Calculated properties

1. RhSbTe [P2$_1$3], (201) surface plane: r²SCAN+rVV10 surface energy 1.3 J/m²
2. W$_2$B [I4/mcm], (001) surface plane: DFT-PBEsol work function 5.1 eV